Task: estimate the DFT (PBEsol) result for Pb2ZrHfO6 (space group P4mm).
Answer: electron effective mass m* 0.32 m_0

Task: estimate the DFT (PBEsol) result for tetragonal BrCs₂N₃ (space group P4/mbm).
Answer: electron effective mass m* 0.69 m_0